Calculated properties

According to LAK ΔSCF on r²SCAN geometries, an In atom (neighbours O at 2.10, 2.11, 2.16, 2.20, 2.40 and 2.48 Å; nearest metal Ga at 2.86 Å) in non-crystalline In–Ga–Zn oxide with [In]:[Ga]:[Zn] = 1:1:4 (defect-free, melt-quenched sample 6) (remark: not checked against measurements; a learned potential made the glass) has an In 3d core-level shift (CLS) from the mean In binding energy in the pristine film of -0.20 eV. At the HSE06 ΔSCF on r²SCAN geometries level, an In atom (with a share of the trapped electrons; neighbours O at 2.10, 2.17 and 2.21 Å; nearest metal In at 2.82 Å; 3.06 Å from the defect) at interstitial H (charge -1; as a hydroxyl; nearest metals In at 2.6 Å, In at 2.8 Å, In at 2.8 Å, In at 2.8 Å and In at 2.8 Å) in In-Zn-O in the amorphous phase (In:Zn at. ratio 5:1) (remark: not checked against measurements; a learned potential made the glass; it may ionize in a larger cell; metals trap two of the electrons, and in HSE06 such forms are almost never as stable as charge +1; includes a lasting rearrangement of the glass; without the cell's charged background, about 0.2 eV higher per unit of positive charge) shows an In 3d core-level shift (CLS) from the mean In binding energy in the pristine film of -0.34 eV. At the r²SCAN ΔSCF level, an In atom (with a share of the trapped electrons; neighbours O at 2.14, 2.15, 2.18 and 2.39 Å; nearest metal In at 2.98 Å; 2.41 Å from the defect) at interstitial H (charge -1; as a hydroxyl; nearest metals In at 2.4 Å, In at 2.5 Å, Zn at 2.6 Å, In at 2.7 Å and In at 2.8 Å) in In-Zn-O in the amorphous phase (In:Zn at. ratio 2:1) (remark: not checked against measurements; a learned potential made the glass; it may ionize in a larger cell; metals trap two of the electrons, and in HSE06 such forms are almost never as stable as charge +1; includes a lasting rearrangement of the glass; without the cell's charged background, about 0.2 eV higher per unit of positive charge) shows an In 3d core-level shift (CLS) from the mean In binding energy in the pristine film of -0.25 eV. According to LAK ΔSCF on r²SCAN geometries, an In atom (with a share of the trapped electrons; neighbours O at 2.11, 2.15, 2.17 and 2.32 Å; nearest metal Ga at 2.62 Å; 2.23 Å from the defect) at an O vacancy (charge 0; the missing O was bonded to 2 In and 2 Ga; nearest metals Ga at 1.0 Å, Ga at 2.2 Å, In at 2.2 Å, In at 2.8 Å and Ga at 3.2 Å) in In-Ga-O in the amorphous phase (In:Ga at. ratio 1:5) (remark: not checked against measurements; a learned potential made the glass) has an In 3d core-level shift (CLS) from the mean In binding energy in the pristine film of -0.60 eV. According to HSE06 ΔSCF on r²SCAN geometries, a metal with a share of the trapped electrons at interstitial H (charge -1; with two electrons trapped on metals) in a-InGaZnO₄ (remark: not checked against measurements; a learned potential made the glass; without the cell's charged background, about 0.2 eV higher per unit of positive charge; some sites may ionize in a larger cell; some sites aren't minima in HSE06; most sites include a lasting rearrangement of the glass; most sites are probably less stable than at charge +1) has an average In 3d binding energy shift for 68 sites occupied by In, with respect to the In average in the defect-free film of -0.53 eV, an In 3d XPS binding-energy shift from the element's average in the defect-free film (lowest of 68 sites occupied by In) of -1.40 eV, an In 3d core-level shift (CLS) from the mean In 3d BE of the defect-free film, maximum across the 68 sites that are In of 0.36 eV and a site-averaged In 3d CLS in 3-fold oxygen coordination (19 sites, site BE minus mean In BE in the defect-free film) of -0.38 eV. According to LAK ΔSCF on r²SCAN geometries, an In atom (neighbours O at 2.06, 2.08, 2.09, 2.16 and 2.19 Å; nearest metal In at 3.13 Å; 2.45 Å from the defect) at an O vacancy (charge +2; the missing O was bonded to 3 In; nearest metals In at 2.4 Å, In at 2.6 Å, In at 2.8 Å, In at 2.8 Å and Ga at 2.9 Å) in In-Ga-O in the amorphous phase (In:Ga at. ratio 3:1) (remark: not checked against measurements; a learned potential made the glass; without the cell's charged background, about 0.2 eV higher per unit of positive charge) has an In 3d core-level shift (CLS) from the mean In binding energy in the pristine film of 0.19 eV. At the LAK ΔSCF on r²SCAN geometries level, an In atom (with a share of the trapped electrons; neighbours O at 2.09, 2.13, 2.24 and 2.31 Å; nearest metal Ga at 2.95 Å; 2.21 Å from the defect) at an O vacancy holding one H (charge -1; as H on metal; the missing O was bonded to 4 In; nearest metals In at 2.1 Å, In at 2.2 Å, In at 2.3 Å, In at 2.4 Å and Ga at 2.7 Å) in amorphous In-Ga oxide (In:Ga = 2:1) (remark: not checked against measurements; a learned potential made the glass; it may ionize in a larger cell; metals trap two of the electrons, and in HSE06 such forms are almost never as stable as charge +1; without the cell's charged background, about 0.2 eV higher per unit of positive charge) shows an In 3d core-level shift (CLS) from the mean In binding energy in the pristine film of -0.76 eV. At the HSE06 ΔSCF on r²SCAN geometries level, an In atom (with a share of the trapped electrons; neighbours O at 2.13, 2.24, 2.25 and 2.31 Å; nearest metal Ga at 2.78 Å; 2.2 Å from the defect) at an O vacancy (charge 0; the missing O was bonded to 3 Ga; nearest metals Ga at 1.5 Å, In at 2.2 Å, Ga at 2.8 Å, Ga at 2.9 Å and Ga at 3.4 Å) in In-Ga-O in the amorphous phase (In:Ga at. ratio 1:2) (remark: not checked against measurements; a learned potential made the glass) shows an In 3d core-level shift (CLS) from the mean In binding energy in the pristine film of -0.58 eV.